Simulation summary

tetragonal terbium iridium silicide (TbIrSi3) (I4mm, #107), (100)-oriented surface, 8.3-Å-thick slab / PBEsol / ⟨d_NN⟩ 2.462 angstrom / height difference between the highest and lowest nuclei in the film 6.391 angstrom / shortest interatomic contact 2.280 angstrom
monoclinic Sc6SiSe5 (C2/m, #12) / LDA / near-Fermi-level density of states (DOS, window half-width ≈ 0.4 eV) 0.482 states/eV per atom
tetragonal Na2AgAsS4 (100) (I-4, #82), 10.5-Å-thick slab / PBEsol / CBM depth below vacuum 4.2 eV
ScPdAg (Cmcm), neutral Ag vacancy, 36-atom cell / HSE06 / near-Fermi-level density of states (DOS, window half-width ≈ 0.4 eV) 0.395 states/eV per atom